First-principles data

amorphous InGaZnO_x (In/Ga/Zn molar ratio 5/1/6), In atom (neighbours O at 2.05, 2.08 and 2.10 Å; H at 2.24 Å; nearest metal In at 2.97 Å; 2.11 Å from the defect) at an O vacancy holding one H (charge 0; as H on metal; the missing O was bonded to 2 In and 2 Zn; nearest metals Zn at 1.9 Å, Zn at 2.1 Å, In at 2.1 Å, In at 2.3 Å and In at 3.7 Å) by r2SCAN (remark: not checked against measurements; a learned potential made the glass; this method's Ga and In couplings were 30 to 70% too small in two measured radicals; the isotropic part lacks core polarization; this form is never the stable one in HSE06) → isotropic ¹¹⁵In HFCC 1110 MHz, ¹¹⁵In hyperfine coupling tensor principal component (smallest in magnitude) 1051 MHz, ¹¹⁵In hyperfine coupling tensor principal component (intermediate in magnitude) 1055 MHz, principal hyperfine parameter Aii of ¹¹⁵In (largest in magnitude) 1224 MHz
amorphous In-Ga-Zn oxide (In:Ga:Zn = 2:3:1), In atom (neighbours O at 2.16, 2.17, 2.20, 2.24, 2.37 and 2.46 Å; nearest metal In at 3.08 Å; 5.22 Å from the defect) at an O vacancy (charge +1; the missing O was bonded to 2 In and 2 Ga; nearest metals Ga at 1.9 Å, In at 2.0 Å, In at 2.6 Å, Ga at 2.7 Å and Zn at 3.0 Å) by r2SCAN (remark: not checked against measurements; a learned potential made the glass; this method's Ga and In couplings were 30 to 70% too small in two measured radicals; the isotropic part lacks core polarization; this form is never the stable one in HSE06) → isotropic ¹¹⁵In HFCC 36.0 MHz, ¹¹⁵In hyperfine coupling tensor principal component (smallest in magnitude) 35.3 MHz, ¹¹⁵In hyperfine coupling tensor principal component (intermediate in magnitude) 35.4 MHz, principal hyperfine parameter Aii of ¹¹⁵In (largest in magnitude) 37.5 MHz
amorphous In-Zn oxide (In:Zn = 1:1), In atom (neighbours O at 2.06, 2.09, 2.11, 2.11 and 2.29 Å; nearest metal Zn at 3.10 Å; 2.42 Å from the defect) at an O vacancy (charge +1; the missing O was bonded to 3 In; nearest metals In at 2.2 Å, In at 2.2 Å, In at 2.4 Å, Zn at 3.2 Å and Zn at 3.4 Å) by HSE06 on r2SCAN geometries (remark: not checked against measurements; a learned potential made the glass; it may ionize in a larger cell; this method's Ga and In couplings were 30 to 70% too small in two measured radicals; the isotropic part lacks core polarization; this form is never the stable one in HSE06) → isotropic ¹¹⁵In HFCC 154 MHz, ¹¹⁵In hyperfine coupling tensor principal component (smallest in magnitude) 148 MHz, ¹¹⁵In hyperfine coupling tensor principal component (intermediate in magnitude) 148 MHz, principal hyperfine parameter Aii of ¹¹⁵In (largest in magnitude) 167 MHz
amorphous InGaZnO_x (In/Ga/Zn molar ratio 1/1/2), In atom (neighbours O at 1.99, 2.10, 2.13, 2.14 and 2.16 Å; nearest metal Zn at 3.03 Å; 4.24 Å from the defect) at interstitial H (charge 0; as H on metal; nearest metals Zn at 1.7 Å, In at 2.2 Å, Zn at 2.4 Å, Zn at 2.6 Å and Zn at 3.2 Å) by r2SCAN (remark: a learned potential made the glass; the structure isn't a minimum in HSE06; this method's Ga and In couplings were 30 to 70% too small in two measured radicals; the isotropic part lacks core polarization; this form is never the stable one in HSE06) → isotropic ¹¹⁵In HFCC -25.3 MHz, ¹¹⁵In hyperfine coupling tensor principal component (smallest in magnitude) -22.1 MHz, ¹¹⁵In hyperfine coupling tensor principal component (intermediate in magnitude) -26.5 MHz, principal hyperfine parameter Aii of ¹¹⁵In (largest in magnitude) -27.3 MHz
amorphous InGaZnO4 with a low mass density of 4.75 g cm⁻³, In atom (neighbours O at 2.05, 2.12, 2.13 and 2.42 Å; nearest metal Zn at 2.83 Å; 2.08 Å from the defect) with the most spin in its sphere at an O vacancy (charge +1; the missing O was bonded to 1 In, 1 Ga and 1 Zn; nearest metals Zn at 1.9 Å, In at 2.1 Å, Ga at 2.1 Å, Ga at 3.1 Å and Zn at 3.7 Å) by LAK on r2SCAN geometries (remark: not checked against measurements; a learned potential made the glass; the isotropic part lacks core polarization; this form is never the stable one in HSE06) → isotropic ¹¹⁵In HFCC 4744 MHz, ¹¹⁵In hyperfine coupling tensor principal component (smallest in magnitude) 4642 MHz, ¹¹⁵In hyperfine coupling tensor principal component (intermediate in magnitude) 4649 MHz, principal hyperfine parameter Aii of ¹¹⁵In (largest in magnitude) 4940 MHz
amorphous In-Ga-Zn oxide (In:Ga:Zn = 2:1:1), In atom (neighbours O at 2.10, 2.14, 2.17, 2.25, 2.25 and 2.33 Å; nearest metal Ga at 3.07 Å; 4.38 Å from the defect) at an O vacancy (charge +1; the missing O was bonded to 3 In and 1 Zn; nearest metals In at 1.4 Å, In at 2.5 Å, In at 2.6 Å, Zn at 2.6 Å and Zn at 3.6 Å) by HSE06 on r2SCAN geometries (remark: not checked against measurements; a learned potential made the glass; it may ionize in a larger cell; this method's Ga and In couplings were 30 to 70% too small in two measured radicals; the isotropic part lacks core polarization; this form is never the stable one in HSE06) → isotropic ¹¹⁵In HFCC 189 MHz, ¹¹⁵In hyperfine coupling tensor principal component (smallest in magnitude) 186 MHz, ¹¹⁵In hyperfine coupling tensor principal component (intermediate in magnitude) 186 MHz, principal hyperfine parameter Aii of ¹¹⁵In (largest in magnitude) 195 MHz
amorphous InGaZnO_x (In/Ga/Zn molar ratio 2/1/3), In atom (neighbours O at 2.05, 2.08 and 2.20 Å; nearest metal Zn at 3.00 Å; 1.89 Å from the defect) with the most spin in its sphere at an O vacancy (charge +1; the missing O was bonded to 2 In and 2 Zn; nearest metals In at 1.9 Å, Zn at 2.1 Å, In at 2.4 Å, Zn at 2.5 Å and Zn at 3.5 Å) by HSE06 on r2SCAN geometries (remark: not checked against measurements; a learned potential made the glass; this method's Ga and In couplings were 30 to 70% too small in two measured radicals; the isotropic part lacks core polarization; this form is never the stable one in HSE06) → isotropic ¹¹⁵In HFCC 3296 MHz, ¹¹⁵In hyperfine coupling tensor principal component (smallest in magnitude) 3198 MHz, ¹¹⁵In hyperfine coupling tensor principal component (intermediate in magnitude) 3201 MHz, principal hyperfine parameter Aii of ¹¹⁵In (largest in magnitude) 3488 MHz
amorphous In-Ga-Zn oxide (In:Ga:Zn = 3:2:1), In atom (neighbours O at 2.05, 2.05, 2.10, 2.10 and 2.50 Å; nearest metal Ga at 3.00 Å; 3.97 Å from the defect) at an O vacancy (charge +1; the missing O was bonded to 3 In and 1 Ga; nearest metals Ga at 1.5 Å, In at 1.9 Å, In at 2.3 Å, In at 2.9 Å and Ga at 3.7 Å) by r2SCAN (remark: not checked against measurements; a learned potential made the glass; this method's Ga and In couplings were 30 to 70% too small in two measured radicals; the isotropic part lacks core polarization; this form is never the stable one in HSE06) → isotropic ¹¹⁵In HFCC 95.0 MHz, ¹¹⁵In hyperfine coupling tensor principal component (smallest in magnitude) 90.0 MHz, ¹¹⁵In hyperfine coupling tensor principal component (intermediate in magnitude) 92.0 MHz, principal hyperfine parameter Aii of ¹¹⁵In (largest in magnitude) 102 MHz
amorphous InGaZnO_x (In/Ga/Zn molar ratio 4/1/1), In atom (neighbours O at 2.09, 2.09, 2.11, 2.24, 2.30 and 2.51 Å; nearest metal Zn at 3.23 Å; 2.45 Å from the defect) at interstitial H (charge 0; as H on metal; nearest metals Zn at 1.7 Å, In at 2.5 Å, In at 2.7 Å, Zn at 2.9 Å and In at 3.1 Å) by HSE06 on r2SCAN geometries (remark: a learned potential made the glass; the structure isn't a minimum in HSE06; this method's Ga and In couplings were 30 to 70% too small in two measured radicals; the isotropic part lacks core polarization; this form is never the stable one in HSE06) → isotropic ¹¹⁵In HFCC -108 MHz, ¹¹⁵In hyperfine coupling tensor principal component (smallest in magnitude) -105 MHz, ¹¹⁵In hyperfine coupling tensor principal component (intermediate in magnitude) -108 MHz, principal hyperfine parameter Aii of ¹¹⁵In (largest in magnitude) -112 MHz
amorphous InGaZnO_x (In/Ga/Zn molar ratio 1/2/1), In atom (neighbours O at 2.09, 2.14, 2.17, 2.21 and 2.27 Å; nearest metal Ga at 2.97 Å; 2.28 Å from the defect) with the most spin in its sphere at an O vacancy (charge +1; the missing O was bonded to 2 In, 1 Ga and 1 Zn; nearest metals Zn at 2.1 Å, In at 2.2 Å, In at 2.3 Å, Ga at 2.5 Å and In at 3.3 Å) by LAK on r2SCAN geometries (remark: not checked against measurements; a learned potential made the glass; the isotropic part lacks core polarization; this form is never the stable one in HSE06) → isotropic ¹¹⁵In HFCC 1390 MHz, ¹¹⁵In hyperfine coupling tensor principal component (smallest in magnitude) 1324 MHz, ¹¹⁵In hyperfine coupling tensor principal component (intermediate in magnitude) 1329 MHz, principal hyperfine parameter Aii of ¹¹⁵In (largest in magnitude) 1516 MHz
amorphous In-Ga-Zn oxide (In:Ga:Zn = 3:1:1), In atom (neighbours O at 2.07, 2.07, 2.11, 2.16 and 2.23 Å; nearest metal In at 3.21 Å; 4.39 Å from the defect) at an O vacancy holding one H (charge 0; as H on metal; the missing O was bonded to 3 In and 1 Ga; nearest metals Ga at 1.6 Å, In at 2.3 Å, In at 2.5 Å, In at 3.6 Å and Ga at 3.8 Å) by HSE06 on r2SCAN geometries (remark: not checked against measurements; a learned potential made the glass; it may ionize in a larger cell; this method's Ga and In couplings were 30 to 70% too small in two measured radicals; the isotropic part lacks core polarization; this form is never the stable one in HSE06) → isotropic ¹¹⁵In HFCC 131 MHz, ¹¹⁵In hyperfine coupling tensor principal component (smallest in magnitude) 128 MHz, ¹¹⁵In hyperfine coupling tensor principal component (intermediate in magnitude) 129 MHz, principal hyperfine parameter Aii of ¹¹⁵In (largest in magnitude) 135 MHz
amorphous InGaZnO_x (In/Ga/Zn molar ratio 1/1/4), In atom (neighbours O at 2.07, 2.08, 2.18, 2.19 and 2.23 Å; nearest metal Zn at 2.98 Å; 4.87 Å from the defect) at an O vacancy (charge +1; the missing O was bonded to 4 Zn; nearest metals Zn at 2.0 Å, Zn at 2.1 Å, Zn at 2.2 Å, Zn at 3.2 Å and Zn at 3.3 Å) by r2SCAN (remark: not checked against measurements; a learned potential made the glass; this method's Ga and In couplings were 30 to 70% too small in two measured radicals; the isotropic part lacks core polarization; this form is never the stable one in HSE06) → isotropic ¹¹⁵In HFCC 71.3 MHz, ¹¹⁵In hyperfine coupling tensor principal component (smallest in magnitude) 69.6 MHz, ¹¹⁵In hyperfine coupling tensor principal component (intermediate in magnitude) 69.9 MHz, principal hyperfine parameter Aii of ¹¹⁵In (largest in magnitude) 74.4 MHz